Computed values

Calculations on AuSbAs (P2_13, cubic) with DFT-r2SCAN yield a number of 4s electrons per arsenic atom in filled states of 1.8, an As 4s-band center vs. EF (occupied states) of -11.00 eV, a number of 4p electrons per arsenic atom in filled states of 3.6 and an As 4p-band center vs. EF (occupied states) of -3.47 eV. With r²SCAN+U, we obtain for MgNiMoO(PO4)2 (Pnma) a dNN(P–O) of 1.52 angstrom, a dNN(Mo–O) of 1.89 angstrom, a dNN(Mg–O) of 2.00 angstrom and a dNN(Ni–O) of 2.06 angstrom. With DFT-r2SCAN, we obtain for Sc2MgO (R3m, rhombohedral) an unsigned quadrupole coupling constant (QCC) of O of 0.680 MHz and a highest pure quadrupole resonance frequency of oxygen of 0.204 MHz. Calculations on Sr2Ni2Ag (Immm, orthorhombic) with DFT-r2SCAN yield a mean net atomic charge of Sr from Bader analysis of 1.24 e, a mean net atomic charge of Ni from Bader analysis of -0.81 e and a mean net atomic charge of Ag from Bader analysis of -0.86 e. Calculations on Ba7Nb4MoO20 (P3m1, trigonal) with DFT-HSE06 yield a calculated minimum direct band gap of 4.09 eV and a calculated Eg (with SOC) of 4.04 eV. Calculations on C4H4BrCsN2O3 (P2_1/c, monoclinic) with r²SCAN+rVV10 yield an elastic tensor component C11 of 39.8 GPa, an elastic tensor component C12 of 16.3 GPa, an elastic tensor component C13 of 10.2 GPa, an elastic tensor component C22 of 29.6 GPa, an elastic tensor component C23 of 8.5 GPa and an elastic tensor component C33 of 15.4 GPa. Calculations on Ag3SeS (C2/m, monoclinic) with DFT-r2SCAN yield an imaginary part of the interband dielectric function at 0.5 eV of 9.8, an imaginary part of the interband dielectric function at 0.75 eV of 7.4, an imaginary part of the interband dielectric function at 1 eV of 6.7, an imaginary part of the interband dielectric function at 1.25 eV of 5.6, an imaginary part of the interband dielectric function at 1.5 eV of 4.6 and an imaginary part of the interband dielectric function at 2 eV of 1.8. With DFT-r2SCAN, we obtain for CuCoSe4 (P2_1/c, monoclinic) an elastic tensor component C46 of 3.1 GPa.